SrZn₁₁ (I4₁/amd) by DFT-r2SCAN -> average partial charge on strontium by Bader partitioning 1.33 e, average partial charge on zinc by Bader partitioning -0.12 e